When CH3NH* on Al-terminated θ-CuAl2(001) is calculated with r2SCAN+rVV10//rev-vdW-DF2 (remark: the same calculation in rev-vdW-DF2 missed its lab check), the formation energy (against CH4(g), NH3(g) and H2(g)) is -0.38 eV.